First-principles data

In the lab, SnS (orthorhombic, Pnma) shows a band gap of 1.08 eV. PBE0@PBE gives beta-SnS (Cmcm) a theoretical band gap of 1.20 eV.